crystal, symmetry, theory, result
Cu3Mn3O8, P43212, r2SCAN+U, density 5.61 g cm⁻³; energy above the convex hull of competing phases 9 meV atom⁻¹
Li₆O(AsO₄)Br, "F4̄3m, cubic", r²SCAN, density 3.07 g cm⁻³; energy above the convex hull of competing phases 10 meV atom⁻¹; cohesive energy 4.14 eV per atom
Ca₂TiSiO₆, "Fm3̄m, cubic", r²SCAN, density 4.11 g cm⁻³; energy above the convex hull of competing phases 82 meV atom⁻¹; cohesive energy 6.34 eV per atom
TaBeGa, "C2/m, monoclinic", r²SCAN, density 10.91 g cm⁻³; energy above the convex hull of competing phases -44 meV atom⁻¹; cohesive energy 5.19 eV per atom; DOS at EF 0.11 per eV per atom
dihafnium nitride (Hf₂N), "P4₂/mnm, tetragonal", r²SCAN, density 13.37 g cm⁻³; energy above the convex hull of competing phases 13 meV atom⁻¹; cohesive energy 7.19 eV per atom; DOS at EF 0.40 per eV per atom
KCu₂Sb₂, "C2/m, monoclinic", r²SCAN, density 5.94 g cm⁻³; energy above the convex hull of competing phases 13 meV atom⁻¹; cohesive energy 2.97 eV per atom; DOS at EF 0.26 per eV per atom
CdAlSbSe, "R3m, rhombohedral", r²SCAN, density 4.87 g cm⁻³; energy above the convex hull of competing phases -27 meV atom⁻¹; cohesive energy 2.98 eV per atom
Pd₇Se₂, "P2₁/c, monoclinic", r²SCAN, density 10.54 g cm⁻³; energy above the convex hull of competing phases 17 meV atom⁻¹; cohesive energy 3.92 eV per atom; DOS at EF 0.47 per eV per atom
Li₄InF₇, "F4̄3m, cubic", r²SCAN, density 3.01 g cm⁻³; energy above the convex hull of competing phases 18 meV atom⁻¹; cohesive energy 4.28 eV per atom
Zr₉Ni₁₁, "I4/m, tetragonal", r²SCAN, density 7.68 g cm⁻³; energy above the convex hull of competing phases 89 meV atom⁻¹; cohesive energy 5.48 eV per atom; DOS at EF 0.58 per eV per atom
Fe₉ZnGe₂, "P3̄m1, trigonal", r²SCAN, density 8.21 g cm⁻³; energy above the convex hull of competing phases 73 meV atom⁻¹; cohesive energy 4.26 eV per atom; DOS at EF 0.86 per eV per atom
Ag₃PSe₄, "Pmn2₁, orthorhombic", r2SCAN+rVV10, density 5.86 g cm⁻³; energy above the convex hull of competing phases 15 meV atom⁻¹; cohesive energy 3.12 eV per atom
clinopyroxene CaCoGe₂O₆, -, r2SCAN+U, density 4.72 g cm⁻³; energy above the convex hull of competing phases -1 meV atom⁻¹
BP4S3Br3, P21/m, r2SCAN+D4, density 2.77 g cm⁻³; energy above the convex hull of competing phases 12 meV atom⁻¹
SrLaZnRuO₆, "Pc, monoclinic", r²SCAN, density 6.56 g cm⁻³; energy above the convex hull of competing phases -12 meV atom⁻¹; cohesive energy 5.44 eV per atom
ThCr2Si2-type SrCo₂Si₂, "I4/mmm, tetragonal", GGA-PBEsol, density 5.46 g cm⁻³; energy above the convex hull of competing phases 18 meV atom⁻¹; DOS at EF 0.38 per eV per atom